low-density a-InGaZnO4 model with ρ = 5.53 g·cm⁻³, In atom (neighbours O at 2.05, 2.06, 2.11, 2.18 and 2.49 Å; nearest metal Ga at 3.01 Å; 4.38 Å from the defect) at an O vacancy (charge +1; the missing O was bonded to 2 In and 1 Ga; nearest metals In at 2.0 Å, In at 2.2 Å, Ga at 2.8 Å, Zn at 3.8 Å and Zn at 4.0 Å); DFT-r2SCAN (remark: a learned potential made the glass; this form is never the stable one in HSE06); N_s↑ − N_s↓ in the atom's PAW sphere 0.003 electrons; spin-up minus spin-down p occupancy of the atom's PAW sphere -0.001 electrons; d component of the site-projected spin magnetisation (PAW sphere) 0.001 electrons